1. hydroxylated bixbyite Y2O3(111), with 3.1 bridging OH per nm², surface Y atom (bonded to 6 O, and to O of the adsorbate; 1.5 Å below the adsorbate-free surface's top heavy atom) beside reacted acetic acid (split into C2H3O2 (on Y) and H (on O)), coverage 0.52 per nm²: r²SCAN+rVV10 (remark: other products may be lower) Y-O bond length (min) 2.22 Å, d_max(Y–O) 2.94 Å, Y–O bond length to the adsorbate 2.62 Å